Calculations on an O atom (in a molecule with no bond to the surface; bonded to C; one of 2 alike) of intact adsorbed RuCpEt(CO)2 on a-SiO2 with OH coverage of 4.1 nm⁻² (adsorbed at an areal density of 0.69/nm²) with r2SCAN ΔSCF on r2SCAN+rVV10 geometries (remark: its lab check passed, but had no case like this; one small patch, and a learned potential made the glass; the surface is metastable, as it has a lower form) yield an O 1s core ionization energy (relative to the vacuum level of the surface with no adsorbate, calibrated using one experimental peak) of 538.24 eV, an O 1s chemical shift referenced to the substrate's own O 1s line of 0.04 eV, an O 1s CLS in the initial-state approximation, relative to the substrate peak of 0.88 eV and an O 1s core-level shift from the substrate line (final-state part only) of -0.84 eV.